DFT results

| Compound | Functional | Distance between the newly bonded Ru and P atoms in the first product [Å] | Mayer's bond order for the new ruthenium-phosphorus bond in the first-listed product | Hirshfeld atomic charge of ruthenium in product 1 [e] | Length of the new hydrogen–carbon bond in the second reaction product [Å] | Mayer bond order of the new H-C bond in the second product |
|---|---|---|---|---|---|---|
| gas-phase protolysis RuCp2 + PH3 → Ru(PH2)Cp + CpH | ωB97X-D3(BJ) | 2.13 | 1.28 | 0.18 | 1.11 | 0.92 |